Computed values

Crystal & Space group & Functional & Remark & Direction-averaged hole mass m$_h$ (harmonic mean) [mₑ] \\
\hline
cubic SnTl$_2$Cl$_6$ & Fm-3m, cubic & DFT (r2SCAN) & doubtful & 1.585 \\